Computed values

| compound | space group | case | method | remark | result |
|---|---|---|---|---|---|
| surface reaction C2(ad) → 2 C(ad) on the (Al,Ir)-terminated IrAl(110) slab | - | - | rev-vdW-DF2 | not checked against measurements | reaction energy (each species adsorbed separately) 1.36 eV |
| alpha-quartz GeO<sub>2</sub> | P3<sub>1</sub>21, No. 152 | Si<sub>i</sub>, atoms exchanged with reservoirs of the pure elements | r²SCAN with HSE06 band edges | a lower state may be missing; the guest may have taken a host atom's site; not checked against measurements | formation energy with Fermi level in mid gap -1.66 eV; most stable charge with Fermi level in mid gap 2 e |
| α-cristobalite SiO<sub>2</sub>(101) surface with a single-silanol density of 4.9 nm⁻² | - | reaction Hf-O-H* + TiCl4 → Hf-O-TiCl3* + HCl (next cycle's ligand exchange; following O-H* + HfCl4 → O-HfCl3* + HCl and then O-HfCl3* + H2O → O-HfCl2(OH)* + HCl and then O-HfCl2(OH)* + H2O → O-HfCl(OH)2* + HCl and then O-HfCl(OH)2* + H2O → O-Hf(OH)3* + HCl; the grafted Hf is bonded to one O and one OH of the surface), cell cross-section 1.63 nm² parallel to the surface | transition-state theory on RPBE//r²SCAN+rVV10 | r2SCAN+rVV10 missed its lab check on barriers; a lower path may exist; other bonds change too; the products lie above the transition state | log10 of the rate of crossing the barrier in s⁻¹ (from the gas at 1 Torr, per free site, 100 °C) -9.2; log10 of the rate of crossing the barrier in s⁻¹ (from the gas at 1 Torr, per free site, 200 °C) -7.1; log10 of the rate of crossing the barrier in s⁻¹ (from the gas at 1 Torr, per free site, 300 °C) -5.7; log10 of the rate of crossing the barrier in s⁻¹ (from the gas at 1 Torr, per free site, 400 °C) -4.7 |
| Hf(NMe2)4 adsorbed on amorphous Si2N2O with 1.7 NH2, 3.4 OH and 3.4 NH per nm² | - | coverage 0.85 per nm², intact | r²SCAN+rVV10 | one small patch, and a learned potential made the glass; the surface is metastable, as it has a lower form | net Bader charge on the adsorbate 0.14 e; vacuum level shift on adsorption -0.36 eV |
| amorphous form of InGaZnO<sub>4</sub> | - | Zn atom (bonded to 4 O; 3.66 Å from the defect) at interstitial H (charge -1; as H on metal; nearest metals Zn at 1.6 Å, Ga at 1.7 Å, Zn at 3.0 Å, Zn at 3.2 Å and Ga at 3.3 Å) | LAK on r²SCAN geometries | such values missed their lab check; a learned potential made the glass; usually not the lowest form at this charge | quadrupole coupling C_Q of ⁶⁷Zn -28.4 MHz |
| Si<sub>2</sub>CN<sub>4</sub> | Aea2, No. 41 | Gd<sub>Si</sub> | HSE06 | the carriers may be the host's own; a charge may not be stable; the host's gap may be too narrow; not checked against measurements; 4f levels left out | transition level above valence band (+3/0) 0.36 eV; transition level below conduction band (+3/0) 5.45 eV |
| intermetallic Al<sub>3</sub>Zr | Pm-3m, No. 221 | Zr-rich by 0.2 at.% | r²SCAN + dilute-defect thermodynamics | this method missed its lab check on diffusion in compounds; a lower path may exist | effective activation energy at 300 °C of diffusion by the divacancy, formation plus migration 4.33 eV |
| amorphous In-Ga-Zn oxide (In:Ga:Zn = 2:1:1) | - | In atom (bonded to 4 O and 1 H; to 5 O without the defect; 2.41 Å from the defect) at an O vacancy holding one H (charge +1; as H on metal; the missing O was bonded to 3 In and 1 Zn; nearest metals Zn at 1.9 Å, In at 2.1 Å, In at 2.5 Å, In at 2.6 Å and Zn at 3.5 Å) | HSE06 on r²SCAN geometries | such values missed their lab check, which had only other elements; a learned potential made the glass | quadrupole coupling C_Q of ¹¹⁵In 306 MHz |
| gas-phase reaction Rh(hfac)(chd) + H2 → RhH(chd) + Hhfac | - | chd: 1,3-cyclohexadiene, hfac: hexafluoroacetylacetonato | ωB97M-V//PBE0-D3(BJ) | not checked against measurements; the saddle lies below the separated products; oxidative addition wasn't searched | activation enthalpy at 298 K (one step, from separated reactants) 105.7 kJ/mol; Gibbs energy of activation at 298 K and 1 bar (one step, from separated reactants) 137 kJ/mol; Gibbs energy of activation at 500 K and 1 bar (one step, from separated reactants) 159 kJ/mol; Gibbs energy of activation at 700 K and 1 bar (one step, from separated reactants) 183 kJ/mol |
| InAl<sub>7</sub>N<sub>8</sub> (indium aluminum nitride) | Cm, No. 8 | Li<sub>i</sub>, ordered alloy, at μ_Li = -0.84 eV with the elemental reference set to zero | r²SCAN with HSE06 band edges + a hydrogenic model with r²SCAN's band mass | a lower state may be missing; not checked against measurements | formation energy with Fermi level at valence band top (charge 0) 3.53 eV |
| zinc-blende GaAs | - | P<sub>Ga</sub> | r²SCAN | - | unpaired electrons (charge +2) 0.0; unpaired electrons (charge +1) 1; unpaired electrons (charge 0) 0.0; local moment on the P atom (charge +1, in its PAW sphere) 0.13 μB |
| the gas-phase dissociative ionization e⁻ + SiH(OH) → SiH⁺ + OH + 2 e⁻ | - | - | CCSD(T)//ωB97X-D3(BJ) | not checked against measurements | thermochemical threshold energy at 0 K 13.04 eV |